Computed values

Calculations on Mg2MoPt9 (space group P4/mmm) with r2SCAN meta-GGA yield a nearest neighbours (Mg–Pt) of 2.74 Å, a nearest neighbours (Mo–Pt) of 2.75 Å and a nearest neighbours (Pt–Pt) of 2.75 Å.

Calculations on CuNi2SbO6 (space group P1) with r2SCAN+U yield a theoretical least direct gap of 0.27 eV and a theoretical band gap with spin-orbit coupling of 0.23 eV.